Computed values

PBEsol gives HfO2: monoclinic HfO2 with 1 Cu, 1 F and 1 H added, and 1 O removed, in charge state +1, structure 37d7fc an energy change from the start of -0.58 eV.
PBEsol gives GaN: GaN with 1 In, 2 N and 1 Si added, and 2 Ga removed, in charge state +1, structure 5ee19d an energy change from the start of -2.31 eV.
PBEsol predicts that InP: InP with 3 P removed, in charge state +1, structure 8e56aa has an energy change from the start of 0.74 eV.
PBEsol predicts that Si: silicon with 2 Pd and 1 H added, in charge state −1, structure a02eb1 has an energy change from the start of 0.17 eV.
PBEsol gives MoSe2: monolayer MoSe2 with 1 C, 1 O and 1 H added, and 1 Se removed, structure c4d7f2 an energy change from the start of 1.49 eV.
r²SCAN predicts that SiC: 4H-SiC with 1 B and 1 N added, and 1 C removed, structure 15399e has an energy change from the start of -3.89 eV.
PBEsol gives Cu: the Cu(100) surface with 1 O and 1 H added, structure 2df38b an energy change from the start of -0.68 eV.
PBEsol predicts that SiO2: α-quartz with 2 F and 2 H added, and 1 O removed, in charge state +2, structure 23dc87 has an energy change from the start of -0.99 eV.
PBEsol predicts that TiN: the TiN(001) surface with 1 Cl and 2 O added, and 1 N removed, structure 7060d8 has an energy change from the start of -4.06 eV.
PBEsol predicts that WSe2: monolayer WSe2 with 1 Au, 1 F and 2 W added, and 3 Se removed, structure 62b54f has an energy change from the start of -0.01 eV.
PBEsol predicts that AlN: AlN with 1 Ge, 1 O and 1 H added, and 1 Al and 2 N removed, structure 19d9b8 has an energy change from the start of -0.55 eV.
r²SCAN predicts that MgO: MgO with 4 H added and 1 Mg removed, in charge state +2, structure 306d22 has an energy change from the start of -1.30 eV.
PBEsol gives Ge: the Ge(001) surface with 1 O, 2 P and 2 H added, structure 62f23c an energy change from the start of -2.52 eV.
PBEsol gives GaAs: GaAs with 1 Te added and 3 As removed, in charge state −1, structure 3885e4 an energy change from the start of 0.08 eV.
PBEsol gives WS2: monolayer WS2 with 1 O and 2 H added, and 2 W removed, structure 80d00f an energy change from the start of -1.68 eV.
r²SCAN gives ZrO2: monoclinic ZrO2 with 2 Al and 1 O added, and 2 Zr removed, in charge state −1, structure 4ced53 an energy change from the start of -1.17 eV.